Computed values

[DFT-PBEsol] LaRhGa [P63/mmc], (11-20) surface, 8.7 Å film (remark: doubtful: the cells may differ in a second way, such as a distortion that only some of them made, so their differences needn't come from the stated change): work function = 3.78 eV
[DFT-PBEsol] orthorhombic CoCu2Ni3 (100) [Pmn21], film 6.2 angstroms in thickness: surface energy = 2.45 J/m²
[DFT-PBEsol] Zr2PbO2 [I4/mmm], neutral Pb vacancy, 25-atom cell, from the pure elements: formation energy = 1.73 eV
[r2SCAN+D3(BJ)] trigonal ordered Hf0.8Zr0.2S0.2Se1.8 [P3m1], neutral antisite Zr on the Hf sublattice (site 3 of 4), 45-atom supercell, referenced to the pure elements: formation energy = -0.07 eV
[r2SCAN+D3(BJ)] monoclinic Hf2S8SnTi [C2/m]: volume = 21.9 Å³ per atom
[DFT-HSE06] monoclinic Br2CdI4InRb [C2]: energy of mixing from RbCdInBr6 and RbCdInI6 in the P312 structure = 0.613 meV/atom
[BEEF-vdW] monoclinic PtS6Ta2 [C2/m], Br dopant on a S site (site 2 of 3), substitution level 1/18 (remark: doubtful: it includes the strain energy of another functional's geometry): substitution energy = 0.48 eV
[AM05] orthorhombic B2CoMn [Pmc21], Cr dopant on a Mn site, 12.5% Cr substitution: density of states within about 0.4 eV of the Fermi level = 0.824 states/eV per atom, spin polarisation near the Fermi level = -16.25 %, net spin moment of the cell = 12.34 μB, largest spin moment on one atom = 1.464 μB
[DFT-r2SCAN] RhCo3 [P63/mmc], (0001) surface, 4.1 Å film: magnetic moment = 1.69 μB per atom
[optPBE-vdW] tetragonal IrTi2V2 [I4/mmm] (remark: doubtful: it includes the strain energy of another functional's geometry): formation energy = -0.45 eV per atom
[DFT-PBEsol] tetragonal Al5Co4Rh (110) [P4/mmm], film 8.1 angstroms in thickness: surface energy = 2.34 J/m²
[rVV10] Sn4S6SeTe [P3m1]: density of states within about 0.4 eV of the Fermi level = 0.211 states/eV per atom
[SOGGA11] D022 Al3V, Si dopant on a vanadium site, substitution level 1/9: substitution energy = 3.05 eV
[HISS] Ta2Nb2Mn [I4/mmm], (101) surface, 12.4 Å film: work function = 3.36 eV
[DFT-PBEsol] tetragonal InNi2Np2 (100) [P4/mbm], film 10.5 angstroms in thickness (remark: not the ground state): magnetic moment = 1.52 μB per atom
[DFT-r2SCAN] chalcopyrite CdGeP2, F dopant on a P site, substitution level 1/16: lattice constant c = 10.58 Å, mean distance from the doped site to its 4 nearest neighbours = 2.502 Å, change in volume per atom = -1.752 %
[r2SCAN+D3(BJ)] SbP [R3m], sheet, 2 layers: mean distance to the nearest neighbour = 2.589 Å, height between the outermost atoms = 4.920 Å, mean spacing of the layers = 3.563 Å
[DFT-r2SCAN] tetragonal Cu3Mg4Rh [P4/mmm]: density of states within about 0.4 eV of the Fermi level = 0.381 states/eV per atom
[DFT-PBEsol] rhombohedral AcSe2Tl [R-3m]: theoretical smallest direct gap = 1.640 eV
[SevenNet-0 (machine-learned potential)] Pd3Pt3NiSn [Amm2]: shear modulus (Hill average) = 44.10 GPa, Young's modulus (Hill average) = 122.5 GPa, highest zone-centre vibration of the computed cell = 167.7 cm⁻¹, Poisson's ratio (Hill average) = 0.389, longitudinal speed of sound in a polycrystal = 4.113 km/s, transverse speed of sound in a polycrystal = 1.750 km/s
[DFT-r2SCAN] orthorhombic Hf3InN [Cmcm], neutral In monovacancy, 30-atom supercell, referenced to the pure elements: formation energy = 2.77 eV
[DFT-r2SCAN] cubic OsRuSiTi [F-43m], Nb dopant on a Ti site, 12.5% Nb substitution: lattice constant a = 6.002 Å, mean distance from the doped site to its 8 nearest neighbours = 2.616 Å, change in volume per atom = 0.641 %
[OFR2] trigonal OSc6Sn2 [P-3m1]: density of states within about 0.2 eV of the Fermi level = 1.226 states/eV per atom
[HISS] hexagonal Au4PdSr [P-6m2], neutral antisite Pd on the Au sublattice (8-fold site), periodic cell with 36 atoms (remark: doubtful): density of states within about 0.4 eV of the Fermi level = 0.182 states/eV per atom
[r2SCAN+SOC] enargite-type Cu3S4Sb, Ge dopant on a Sb site, substitution level 1/4 (remark: doubtful: it includes the strain energy of another functional's geometry): substitution energy = -1.05 eV
[TM] cristobalite-type GeO2 (100) [P41212], film 5.0 angstroms in thickness: electron affinity = 4.43 eV
[DFT-PBEsol] monoclinic Al3CeIn5Pd2 [Cm]: magnetic moment = 0.09 μB per atom
[DFT-HSE06] rhombohedral ordered In3Se1.5S2.5 [R3m], N dopant on a S site (site 1 of 3), substitution level 1/10: density of states within about 0.4 eV of the Fermi level = 0.101 states/eV per atom
[DFT-r2SCAN] Fe2Nb2O7 [C2/m], (110) surface, 10.0 Å film: electron affinity = 4.20 eV
[DFT-r2SCAN] hexagonal AlGeN2Ti4 (11-20) [P-6m2], film 4.5 angstroms in thickness: surface energy = 2.17 J/m²
[rVV10] rhombohedral ordered Hf0.25Zr0.75Se2 [R-3m], two-dimensional (2D) nanosheet, thickness of 3 layers: hole mass (harmonic mean over directions) = 0.184 m_e
[HSEsol] monoclinic CrF4Na2 [P21/c]: magnetic moment = 0.57 μB per atom